DFT results

NbW4 (I4/m), slab: large
functional: RPBE
remark: +0.95 eV on another face
E_ads(C) from RPBE: 0.66 eV

Sc2Ni3Ge4 (#64), (101) facet
functional: RPBE
E_ads(C) from RPBE: 2.59 eV

Ca3MgTe4 (#65), (201) facet
functional: RPBE
E_ads(C) from RPBE: 5.54 eV

MnP-type CrP (Pnma), (101) surface
functional: RPBE
E_ads(C) from RPBE: 2.49 eV
E_ads(O) from RPBE: -0.53 eV
carbon adsorption energy minus oxygen adsorption energy calculated with the RPBE functional: 3.02 eV